Pt(cod) adsorbed on Si-terminated PtSi(011) (axes b < a < c), cod: 1,5-cyclooctadiene
functional: rev-vdW-DF2
minimum adsorbate–surface Pt–Si distance: 2.35 Å
shortest adsorbate-surface Pt-Pt bond length: 2.80 Å
r_max(Pt–C), adsorbate-internal bonds: 2.25 Å
largest C-C bond length inside the adsorbate: 1.55 Å

Pt(MeCp)Me3 adsorbed on bare NiSi(010), in the setting Pnma, whose b is the shortest axis, coverage 0.89 per nm², intact
functional: vdW-DF2
remark: partly dissociated, with a bond stretched by over 18%; the thin slab distorts; the surface is metastable, as it has a lower form; at best metastable, as a reacted form is lower in r2SCAN+rVV10
shortest Pt-Si bond length between adsorbate and surface: 2.59 Å